Computed values

r2SCAN meta-GGA gives plutonium oxyfluoride (PuOF) in P4/nmm, no. 129 a hole mass (in the ab plane) of 7.0 m_e.

r2SCAN meta-GGA predicts that Y3Pd2Pt in P21/m, no. 11 has a unscreened plasma energy of free electrons of 3.41 eV, a least unscreened plasma energy over polarisations of 2.77 eV, a lowest plasmon of 11.54 eV, a plasmonic quality −ε1/ε2 at 633 nm of 0.10, a sunlight absorbed by an opaque piece of 44 % and a daylight through a 10 nm film of 33 %.